Simulation summary

[HSE06] trigonal AlZnNi4Hf2 in P-3m1 (remark: doubtful: it includes the strain energy of another functional's geometry): formation energy per atom = -0.5 eV atom⁻¹
[r2SCAN+D3(BJ)] 1T-PdSe2: formation energy per atom = -0.3 eV atom⁻¹
[GAM] monoclinic MnPSe4 in C2/m, ultrathin sheet, 1L (remark: doubtful: it includes the strain energy of another functional's geometry): formation energy per atom = 0.1 eV atom⁻¹
[N12] RuNiGaAl in Pmmm: formation energy per atom = -0.6 eV atom⁻¹
[rev-vdW-DF2] monoclinic Pb3BaO4 in Pm: formation energy per atom = -1.7 eV atom⁻¹
[PBEsol] trigonal WAlLaO6 in P312: formation energy per atom = -2.9 eV atom⁻¹
[LDA] rhombohedral AgScRbCsF6 in R3: formation energy per atom = -3.1 eV atom⁻¹
[r2SCAN] tetragonal Ba8Sb3AsH4 in I4mm: formation energy per atom = -1.1 eV atom⁻¹
[r2SCAN] monoclinic Ag3CuLi4Sr4O8 in Pm: formation energy per atom = -1.8 eV atom⁻¹
[r2SCAN] orthorhombic TeSO4 in Ima2: formation energy per atom = -1.1 eV atom⁻¹
[vdW-DF-cx] rhombohedral AgV3S6 in R-3 (remark: doubtful: it includes the strain energy of another functional's geometry): formation energy per atom = -0.9 eV atom⁻¹
[r2SCAN+rVV10] orthorhombic Sb2Se3 in Pnma (remark: doubtful: it includes the strain energy of another functional's geometry): formation energy per atom = -0.3 eV atom⁻¹ [expt.: formation enthalpy -127.7 kJ/mol (298 K)]